WSTe, two-dimensional (2D) nanosheet, +1% biaxial strain in its plane
functional: GGA-PBE
softest optical mode frequency at q = 0 (negative if unstable): 148.9 cm-1

As2Sb2S3Te3 [Cm]
functional: PET-OMat-S+D3(BJ) (machine-learned potential)
softest optical mode frequency at q = 0 (negative if unstable): -78.50 cm-1

α-gallium(III) nitride
functional: GGA-PBEsol
softest optical mode frequency at q = 0 (negative if unstable): 136.2 cm-1
average ε_∞: 5.860
experiment: electronic permittivity 5.35 (hexagonal, 298 K)

YSc4N5 [R-3m]
functional: PET-OMAD-S (machine-learned potential)
softest optical mode frequency at q = 0 (negative if unstable): 116.3 cm-1

WMoO6 [P4mm], at 1.5 GPa
functional: GGA-PBE
remark: doubtful
softest optical mode frequency at q = 0 (negative if unstable): -329.1 cm-1

MnFe2CuGe2 [P3m1]
functional: MACE-MPA-0 (machine-learned potential)
softest optical mode frequency at q = 0 (negative if unstable): 80.51 cm-1

rock-salt NaBr [Fm-3m], +1.2% biaxial strain in the (001) plane
functional: GGA-PBE
softest optical mode frequency at q = 0 (negative if unstable): 113.9 cm-1
average ε_∞: 2.814
direction-averaged n(0): 1.678
double refraction (n_e − n_o): -0.003
experiment: unstrained NaBr (Fm-3m): refractive index 1.641 (at 589 nm, 298 K); unstrained NaBr (NaCl type, Fm-3m): electronic permittivity 2.62

SnSSe [P-3m1]
functional: optB88-vdW
softest optical mode frequency at q = 0 (negative if unstable): 27.70 cm-1

TlNbO4 [Cmmm]
functional: GGA-PBEsol
softest optical mode frequency at q = 0 (negative if unstable): -91.86 cm-1
average ε_∞: 6.620

MgZnO2 [P3m1], +3% shear strain between [1-100] and [11-20]
functional: MACE-MPA-0 (machine-learned potential)
softest optical mode frequency at q = 0 (negative if unstable): 126.8 cm-1

CdHgZnSe3 [P3m1]
functional: GGA-PBEsol
softest optical mode frequency at q = 0 (negative if unstable): 24.78 cm-1

TiPb2NbO6 [Pmm2]
functional: MACE-MPA-0 (machine-learned potential)
softest optical mode frequency at q = 0 (negative if unstable): 34.25 cm-1